Q: What does PET-MAD-S 1.6 (machine-learned potential) give for CsRbPtI6 (F-43m)?
A: The polycrystalline shear modulus in the Voigt-Reuss-Hill approximation is 6.17 GPa, the isotropic Young's modulus in the Voigt–Reuss–Hill (VRH) scheme is 15.39 GPa, the maximum zone-centre phonon frequency ω_max of the modelled cell is 180.0 cm^-1, the energy relative to the composition-weighted average of Rb2PtI6 and Cs2PtI6 in their Fm-3m forms is 0.717 meV/atom, the Poisson's ratio (Voigt–Reuss–Hill average) is 0.246 and the longitudinal wave speed cL in a polycrystal is 1.872 km s⁻¹.

Task: estimate the PBEsol result for orthorhombic Na3Sb (sodium antimonide) (Immm).
Answer: polycrystalline shear modulus in the Voigt-Reuss-Hill approximation 12.26 GPa, isotropic Young's modulus in the Voigt–Reuss–Hill (VRH) scheme 31.31 GPa, Poisson's ratio (Voigt–Reuss–Hill average) 0.277, longitudinal wave speed cL in a polycrystal 3.594 km s⁻¹, polycrystalline shear wave velocity 1.995 km s⁻¹ and θD from the mean sound velocity 224.1 K

Q: What does EAM (force field) give for monoclinic Fe5Co2Ni3 (P2/m)?
A: The polycrystalline shear modulus in the Voigt-Reuss-Hill approximation is 47.62 GPa, the isotropic Young's modulus in the Voigt–Reuss–Hill (VRH) scheme is 128.4 GPa, the Poisson's ratio (Voigt–Reuss–Hill average) is 0.348, the longitudinal wave speed cL in a polycrystal is 4.935 km s⁻¹, the polycrystalline shear wave velocity is 2.384 km s⁻¹ and the θD from the mean sound velocity is 354.9 K.

Q: What does PET-OMat-S (machine-learned potential) give for In2SbAs (P-4m2)?
A: The polycrystalline shear modulus in the Voigt-Reuss-Hill approximation is 21.00 GPa, the isotropic Young's modulus in the Voigt–Reuss–Hill (VRH) scheme is 54.33 GPa, the energy relative to the composition-weighted average of InSb and InAs in their F-43m forms is 16.12 meV/atom, the Poisson's ratio (Voigt–Reuss–Hill average) is 0.294, the longitudinal wave speed cL in a polycrystal is 3.663 km s⁻¹ and the polycrystalline shear wave velocity is 1.980 km s⁻¹.

Task: estimate the PET-OMat-S (machine-learned potential) result for tetragonal Fe2Co2NiPt3 (I4mm).
Answer: polycrystalline shear modulus in the Voigt-Reuss-Hill approximation 60.14 GPa, isotropic Young's modulus in the Voigt–Reuss–Hill (VRH) scheme 162.5 GPa, maximum zone-centre phonon frequency ω_max of the modelled cell 236.7 cm^-1 and energy relative to the composition-weighted average of FeCoNi2 and FeCoPt2 in their P4mm forms -3.058 meV/atom

Task: estimate the MACE-MPA-0 (machine-learned potential) result for rhombohedral CoCuSi4 (R-3m).
Answer: polycrystalline shear modulus in the Voigt-Reuss-Hill approximation 25.85 GPa, isotropic Young's modulus in the Voigt–Reuss–Hill (VRH) scheme 72.95 GPa, elastic modulus C11 180.3 GPa, elastic modulus C12 116.2 GPa, elastic modulus C13 119.7 GPa and elastic modulus C33 159.2 GPa

Task: estimate the PET-OMat-S (machine-learned potential) result for hexagonal ordered PbSi1.5Ge0.5 (P-6m2).
Answer: polycrystalline shear modulus in the Voigt-Reuss-Hill approximation 20.64 GPa, isotropic Young's modulus in the Voigt–Reuss–Hill (VRH) scheme 54.07 GPa, elastic modulus C11 84.60 GPa, elastic modulus C12 33.61 GPa, elastic modulus C13 24.96 GPa and elastic modulus C33 91.18 GPa

Q: What does r²SCAN give for AlInN2 (P-4m2)?
A: The polycrystalline shear modulus in the Voigt-Reuss-Hill approximation is 84.84 GPa, the isotropic Young's modulus in the Voigt–Reuss–Hill (VRH) scheme is 218.8 GPa, the energy relative to the composition-weighted average of InN and AlN in their F-43m forms is 62.26 meV/atom, the Poisson's ratio (Voigt–Reuss–Hill average) is 0.289, the longitudinal wave speed cL in a polycrystal is 7.203 km s⁻¹ and the polycrystalline shear wave velocity is 3.922 km s⁻¹.

Task: estimate the EAM (force field) result for monoclinic Co2Pt3Ni (C2/m).
Answer: polycrystalline shear modulus in the Voigt-Reuss-Hill approximation 63.78 GPa, isotropic Young's modulus in the Voigt–Reuss–Hill (VRH) scheme 174.9 GPa, Poisson's ratio (Voigt–Reuss–Hill average) 0.371, longitudinal wave speed cL in a polycrystal 4.349 km s⁻¹, polycrystalline shear wave velocity 1.970 km s⁻¹ and θD from the mean sound velocity 282.5 K

Q: What does MACE-MPA-0+D3(BJ) (machine-learned potential) give for Sr4MgZnB4O12 (C2/m)?
A: The polycrystalline shear modulus in the Voigt-Reuss-Hill approximation is 51.97 GPa, the isotropic Young's modulus in the Voigt–Reuss–Hill (VRH) scheme is 134.3 GPa, the maximum zone-centre phonon frequency ω_max of the modelled cell is 1301 cm^-1, the energy relative to the composition-weighted average of Sr2MgB2O6 and Sr2ZnB2O6 in their C2/m forms is 1.139 meV/atom, the Poisson's ratio (Voigt–Reuss–Hill average) is 0.293 and the longitudinal wave speed cL in a polycrystal is 6.342 km s⁻¹.

Q: What does SevenNet-l3i5 (machine-learned potential) give for triclinic GeC3Si16 (P1)?
A: The polycrystalline shear modulus in the Voigt-Reuss-Hill approximation is 44.10 GPa, the isotropic Young's modulus in the Voigt–Reuss–Hill (VRH) scheme is 115.3 GPa, the maximum zone-centre phonon frequency ω_max of the modelled cell is 662.6 cm^-1, the energy relative to the composition-weighted average of GeSi4 and CSi4 in their Cm forms is 50.45 meV/atom, the Poisson's ratio (Voigt–Reuss–Hill average) is 0.308 and the empirically predicted hardness HV is 6.659 GPa.

Q: What does PET-MAD-S 1.6 (machine-learned potential) give for tetragonal Bi2Cl5F (I4/mmm)?
A: The polycrystalline shear modulus in the Voigt-Reuss-Hill approximation is 15.14 GPa, the isotropic Young's modulus in the Voigt–Reuss–Hill (VRH) scheme is 40.25 GPa, the maximum zone-centre phonon frequency ω_max of the modelled cell is 386.4 cm^-1 and the Poisson's ratio (Voigt–Reuss–Hill average) is 0.330.

Task: estimate the PET-OMat-S (machine-learned potential) result for tetragonal ordered Zr0.25Ti0.75Li (I4mm).
Answer: polycrystalline shear modulus in the Voigt-Reuss-Hill approximation 16.63 GPa, isotropic Young's modulus in the Voigt–Reuss–Hill (VRH) scheme 42.08 GPa, maximum zone-centre phonon frequency ω_max of the modelled cell 360.4 cm^-1, energy relative to the composition-weighted average of ZrLi and TiLi in their P4/nmm forms 10.04 meV/atom, Poisson's ratio (Voigt–Reuss–Hill average) 0.265 and longitudinal wave speed cL in a polycrystal 4.302 km s⁻¹

Task: estimate the PET-OMat-S (machine-learned potential) result for cubic Zr4Co4BiSb3 (P-43m).
Answer: polycrystalline shear modulus in the Voigt-Reuss-Hill approximation 77.80 GPa, isotropic Young's modulus in the Voigt–Reuss–Hill (VRH) scheme 191.0 GPa, maximum zone-centre phonon frequency ω_max of the modelled cell 246.2 cm^-1, energy relative to the composition-weighted average of ZrCoBi and ZrCoSb in their F-43m forms 3.977 meV/atom, Poisson's ratio (Voigt–Reuss–Hill average) 0.227 and longitudinal wave speed cL in a polycrystal 5.100 km s⁻¹

Task: estimate the PET-MAD-S 1.6 (machine-learned potential) result for orthorhombic In2Ga6As6BiP (Imm2).
Answer: polycrystalline shear modulus in the Voigt-Reuss-Hill approximation 34.50 GPa, isotropic Young's modulus in the Voigt–Reuss–Hill (VRH) scheme 86.57 GPa, maximum zone-centre phonon frequency ω_max of the modelled cell 300.5 cm^-1 and energy relative to the composition-weighted average of InGa3As3Bi and InGa3As3P in their Amm2 forms 8.314 meV/atom

Task: estimate the PBEsol result for monoclinic FePtSi2 (P21) (remark: doubtful).
Answer: polycrystalline shear modulus in the Voigt-Reuss-Hill approximation 76.24 GPa, isotropic Young's modulus in the Voigt–Reuss–Hill (VRH) scheme 206.3 GPa, Poisson's ratio (Voigt–Reuss–Hill average) 0.353, longitudinal wave speed cL in a polycrystal 5.692 km s⁻¹, polycrystalline shear wave velocity 2.714 km s⁻¹ and θD from the mean sound velocity 393.5 K